Formula; Symmetry; Functional; Result
NiRu2B2; P4/mbm; DFT (r2SCAN); "shear modulus 140 GPa; Young modulus 369 GPa; negative ratio of transverse to axial strain 0.31; theoretical density 9.74 g/cc; K 331 GPa; AU 0.17"
AmTaN3; Pnma; DFT (r2SCAN); "orbital-resolved DOS at EF for Am 6d (eV⁻¹ per Am atom) 0.067; orbital-resolved DOS at EF for Am 5f (eV⁻¹ per Am atom) 1.29; orbital-resolved DOS at EF for Ta 5d (eV⁻¹ per Ta atom) 0.14; orbital-resolved DOS at EF for N 2p (eV⁻¹ per N atom) 0.27"